| Crystal | System | Functional | Remark | Standard-state Gibbs free energy change (25 °C) [kJ mol⁻¹] |
|---|---|---|---|---|
| aqueous conversion of [Ni(C3H2O4)2(H2O)2]²⁻ (octahedral, triplet, ligand bound by 4 carboxyl O) to [Ni(C3H2O4)2]²⁻ (square planar, singlet, ligand bound by 4 carboxyl O) | balanced by liquid water; ligand, in any protonation state: malonate | ωB97M-V/SMD//B3LYP-D4 with no outer waters | not checked against measurements | 70.0 |
| aqueous conversion of [Hf(C3H2O4)(OH)2(H2O)3] (distorted pentagonal bipyramidal, singlet, ligand bound by 2 carboxyl O) to [Hf(C3H2O4)(OH)2(H2O)2] (octahedral, singlet, ligand bound by 2 carboxyl O) | balanced by liquid water; ligand, in any protonation state: malonate | PBE0-D3(BJ)/SMD//B3LYP-D4 with no outer waters | not checked against measurements | -16.6 |
| aqueous conversion of [CeF2(OH)(H2O)2] (distorted trigonal bipyramidal, doublet) to [CeF2(OH)(H2O)3] (octahedral, doublet) | balanced with H2O(l) | PBE0-D3(BJ)/SMD//B3LYP-D4 with no outer waters | not checked against measurements | 7.9 |
| the aqueous conversion of [Ca(C2H4NO2)(H2O)5]⁺ (pentagonal bipyramidal, singlet, ligand bound by 2 carboxyl O) to [Ca(C2H4NO2)(H2O)5]⁺ (pentagonal bipyramidal, singlet, ligand bound by 1 amine N and 1 carboxyl O) | ligand, in any protonation state: glycinate | PBE0-D3(BJ)/SMD//B3LYP-D4 with no outer waters | not checked against measurements | -3.4 |
| aqueous conversion of [NbO2(OH)3]²⁻ (distorted trigonal bipyramidal, singlet) to [NbO3(OH)]²⁻ (tetrahedral, singlet) | balanced with H2O(l) | ωB97M-V/SMD//B3LYP-D4 with no outer waters | not checked against measurements | 16.8 |
| aqueous conversion of [Cu(C3H4N2)2(H2O)4]²⁺ (octahedral, doublet, ligand bound by 2 ring N, protonated at ring N ×2) to [Cu(C3H4N2)2(H2O)3]²⁺ (square pyramidal, doublet, ligand bound by 2 ring N, protonated at ring N ×2) | balanced by liquid water; ligand, in any protonation state: imidazole | ωB97M-V/SMD//B3LYP-D4 with no outer waters | not checked against measurements | 0.7 |
| aqueous conversion of [SnF2(H2O)4]²⁺ (octahedral, singlet) to [SnF2(H2O)5]²⁺ (pentagonal bipyramidal, singlet) | balanced with H2O(l) | ωB97M-V/SMD//B3LYP-D4 with 12 explicit outer waters and a learned potential's vibrations | not checked against measurements; unsure by about 10 kJ/mol | 53.0 |
| aqueous conversion of C4H5O6⁻ (singlet, protonated at alcohol O ×2 and carboxyl O) to C4H5O6⁻ (singlet, closed by a hydrogen bond from an acidic OH to another of its oxygens, protonated at alcohol O ×2 and carboxyl O) | ligand, in any protonation state: L-tartrate | PBE0-D3(BJ)/SMD//B3LYP-D4 with no outer waters | not checked against measurements | -18.5 |
| aqueous conversion of [Sn(H2PO4)(H2O)4]⁺ (roughly square pyramidal, singlet, ligand bound by 1 phosphoryl O, protonated at phosphoryl O ×2) to [Sn(H2PO4)(H2O)2]⁺ (trigonal pyramidal, singlet, ligand bound by 1 phosphoryl O, protonated at phosphoryl O ×2) | balanced by liquid water; ligand, in any protonation state: phosphate | r²SCAN-D4/SMD//B3LYP-D4 with no outer waters | not checked against measurements | 16.0 |
| the aqueous conversion of [Al(HCO3)(OH)(H2O)4]⁺ (octahedral, singlet, ligand bound by 1 O, protonated at O) to [Al(CO3)(H2O)4]⁺ (octahedral, singlet, ligand bound by 2 O) | balanced by liquid water; ligand, in any protonation state: carbonate | r²SCAN-D4/SMD//B3LYP-D4 with no outer waters | not checked against measurements | 17.5 |
| the aqueous conversion of [B(C6H6O7)(OH)(H2O)] (tetrahedral, singlet, ligand bound by 1 alcohol O and 1 carboxyl O, protonated at carboxyl O ×2) to [B(C6H6O7)(OH)] (trigonal planar, singlet, ligand bound by 1 alcohol O and 1 carboxyl O, protonated at carboxyl O ×2) | balanced by liquid water; ligand, in any protonation state: citrate | ωB97M-V/SMD//B3LYP-D4 with no outer waters | not checked against measurements | -14.9 |
| aqueous conversion of [WO2(HPO4)(H2PO4)(OH)(H2O)]²⁻ (distorted octahedral, singlet, ligand bound by 2 phosphoryl O, protonated at phosphoryl O ×3) to [WO2(H2PO4)(PO4)(H2O)]²⁻ (octahedral, singlet, ligand bound by 3 phosphoryl O, protonated at phosphoryl O ×2) | balanced by liquid water; ligand, in any protonation state: phosphate | LC-ωPBE-D3(BJ)/SMD//B3LYP-D4 with no outer waters | not checked against measurements | 15.6 |
| the aqueous conversion of [Cu(SO4)2(H2O)4]²⁻ (octahedral, doublet, ligand bound by 2 sulfuryl O) to [Cu(SO4)2(H2O)3]²⁻ (square pyramidal, doublet, ligand bound by 2 sulfuryl O) | balanced by liquid water; ligand, in any protonation state: sulfate | ωB97M-V/SMD//B3LYP-D4 with no outer waters | not checked against measurements | -5.1 |
| aqueous conversion of [TaO(OH)3(H2O)2] (distorted octahedral, singlet) to [Ta(OH)5(H2O)] (octahedral, singlet) | balanced with H2O(l) | LC-ωPBE-D3(BJ)/SMD//B3LYP-D4 with no outer waters | not checked against measurements | -8.1 |
| aqueous conversion of [Sc(NH3)(OH)(H2O)4]²⁺ (octahedral, singlet) to [Sc(NH3)(OH)(H2O)5]²⁺ (pentagonal bipyramidal, singlet) | balanced with H2O(l) | ωB97M-V/SMD//B3LYP-D4 with no outer waters | not checked against measurements | 12.3 |
| aqueous conversion of [Hf(NO3)(OH)(H2O)5]²⁺ (dodecahedral, singlet, ligand bound by 2 O) to [Hf(NO3)(OH)(H2O)6]²⁺ (tricapped trigonal prismatic, singlet, ligand bound by 2 O) | balanced by liquid water; ligand, in any protonation state: nitrate | r²SCAN-D4/SMD//B3LYP-D4 with no outer waters | not checked against measurements | 12.9 |
| aqueous conversion of [WO2(C3H2O4)(OH)2]²⁻ (distorted octahedral, singlet, ligand bound by 2 carboxyl O) to [WO3(C3H2O4)]²⁻ (trigonal bipyramidal, singlet, ligand bound by 2 carboxyl O) | balanced by liquid water; ligand, in any protonation state: malonate | r²SCAN-D4/SMD//B3LYP-D4 with no outer waters | not checked against measurements | 14.0 |
| the aqueous conversion of [Hf(C3H2O4)(OH)4]²⁻ (octahedral, singlet, ligand bound by 2 carboxyl O) to [Hf(C3H2O4)(OH)4(H2O)]²⁻ (octahedral, singlet, ligand bound by 1 carboxyl O) | balanced by liquid water; ligand, in any protonation state: malonate | PBE0-D3(BJ)/SMD//B3LYP-D4 with no outer waters | not checked against measurements | 32.6 |
| aqueous conversion of [ZrF2(OH)2(H2O)2] (octahedral, singlet) to [ZrF2(OH)2(H2O)3] (capped trigonal prismatic, singlet) | balanced with H2O(l) | ωB97M-V/SMD//B3LYP-D4 with 12 explicit outer waters and a learned potential's vibrations | not checked against measurements; unsure by about 10 kJ/mol | 1.0 |
| aqueous conversion of [Cu(P2O7)(H2O)4]²⁻ (octahedral, doublet, ligand bound by 2 phosphoryl O) to [Cu(HP2O7)(OH)(H2O)2]²⁻ (square pyramidal, doublet, ligand bound by 2 phosphoryl O, protonated at phosphoryl O) | balanced by liquid water; ligand, in any protonation state: pyrophosphate | PBE0-D3(BJ)/SMD//B3LYP-D4 with no outer waters | not checked against measurements | 8.1 |
| aqueous conversion of [Ta(C6H5O)(OH)4(H2O)] (octahedral, singlet, ligand bound by 1 phenolic O) to [Ta(C6H5O)(OH)4] (trigonal bipyramidal, singlet, ligand bound by 1 phenolic O) | balanced by liquid water; ligand, in any protonation state: phenolate | ωB97M-V/SMD//B3LYP-D4 with no outer waters | not checked against measurements | 19.0 |
| aqueous conversion of [VO2Cl2]⁻ (tetrahedral, singlet) to [VO2Cl2(H2O)2]⁻ (octahedral, singlet) | balanced with H2O(l) | PBE0-D3(BJ)/SMD//B3LYP-D4 with no outer waters | not checked against measurements | 44.6 |
| aqueous conversion of [La(SO4)(H2O)7]⁺ (capped square antiprismatic, singlet, ligand bound by 2 sulfuryl O) to [La(SO4)(H2O)7]⁺ (square antiprismatic, singlet, ligand bound by 1 sulfuryl O) | ligand, in any protonation state: sulfate | LC-ωPBE-D3(BJ)/SMD//B3LYP-D4 with no outer waters | not checked against measurements | 6.3 |
| aqueous conversion of [Cu(C2H7NO)(H2O)4]²⁺ (octahedral, doublet, ligand bound by 1 alcohol OH and 1 amine N, protonated at coordinated alcohol O) to [Cu(C2H7NO)(H2O)4]²⁺ (square pyramidal, doublet, ligand bound by 1 amine N, protonated at alcohol O) | ligand, in any protonation state: ethanolamine | ωB97M-V/SMD//B3LYP-D4 with no outer waters | not checked against measurements | 29.4 |
| aqueous conversion of [W(OH)5(H2O)]⁻ (distorted octahedral, triplet) to [WO(OH)3]⁻ (square planar, singlet) | balanced with H2O(l) | PBE0-D3(BJ)/SMD//B3LYP-D4 with no outer waters | not checked against measurements | -1.3 |
| aqueous conversion of [Mn(C3H2O4)(H2O)4] (octahedral, sextet, ligand bound by 2 carboxyl O) to [Mn(C3H2O4)(H2O)5] (octahedral, sextet, ligand bound by 1 carboxyl O) | balanced by liquid water; ligand, in any protonation state: malonate | PBE0-D3(BJ)/SMD//B3LYP-D4 with no outer waters | not checked against measurements | 20.5 |
| aqueous conversion of [B(C2O4)(OH)(H2O)] (tetrahedral, singlet, ligand bound by 2 carboxyl O) to [B(C2HO4)(OH)2(H2O)] (tetrahedral, singlet, ligand bound by 1 carboxyl O, protonated at carboxyl O) | balanced by liquid water; ligand, in any protonation state: oxalate | PBE0-D3(BJ)/SMD//B3LYP-D4 with no outer waters | not checked against measurements | 33.6 |
| the aqueous conversion of [BiF4(H2O)]⁻ (square pyramidal, singlet) to [BiF4(H2O)3]⁻ (capped trigonal prismatic, singlet) | balanced by liquid water | ωB97M-V/SMD//B3LYP-D4 with 12 explicit outer waters and a learned potential's vibrations | not checked against measurements; unsure by about 10 kJ/mol | 11.0 |
| aqueous conversion of [Ca(SO4)(H2O)5] (distorted pentagonal bipyramidal, singlet, ligand bound by 2 sulfuryl O) to [Ca(SO4)(H2O)7] (square antiprismatic, singlet, ligand bound by 1 sulfuryl O) | balanced by liquid water; ligand, in any protonation state: sulfate | LC-ωPBE-D3(BJ)/SMD//B3LYP-D4 with no outer waters | not checked against measurements | 20.5 |
| aqueous conversion of [Hg(H2O)6]²⁺ (octahedral, singlet) to [Hg(H2O)7]²⁺ (capped octahedral, singlet) | balanced with H2O(l) | r²SCAN-D4/SMD//B3LYP-D4 with no outer waters | not checked against measurements | 0.2 |
| the aqueous conversion of [Co(C2H7NO)(H2O)4]²⁺ (octahedral, quartet, ligand bound by 1 alcohol OH and 1 amine N, protonated at coordinated alcohol O) to [Co(C2H7NO)(H2O)3]²⁺ (trigonal bipyramidal, quartet, ligand bound by 1 alcohol OH and 1 amine N, protonated at coordinated alcohol O) | balanced by liquid water; ligand, in any protonation state: ethanolamine | ωB97M-V/SMD//B3LYP-D4 with no outer waters | not checked against measurements | 21.9 |
| aqueous conversion of [Ti(H2O)7]⁴⁺ (capped trigonal prismatic, singlet) to [Ti(H2O)8]⁴⁺ (square antiprismatic, singlet) | balanced with H2O(l) | PBE0-D3(BJ)/SMD//B3LYP-D4 with no outer waters | not checked against measurements | 11.6 |